DFT results

formula  system  method  remark  ε$_{vert}$(-2→-1) − E$_{VBM}$(a-InGaZn$_4$O$_7$) [eV]  energy gained by relaxing the defect in charge state -1 from the geometry of charge state -2 [eV]  ΔQ (-1/-2) [amu^½ Å]
interstitial O near the a-Al$_2$O$_3$/a-InGaZn$_4$O$_7$ interface  distance to interface 1 = 5.1 Å, in a-Al$_2$O$_3$, CN(Al) = 3 at q = 0, CN(Al) = 3 at q = -2  DFT-HSE06  one site in one model; the defect moves or rebonds away from this site; not converged with the cell's size; this method missed its lab check; includes rebonding  0.54  1.41  4.3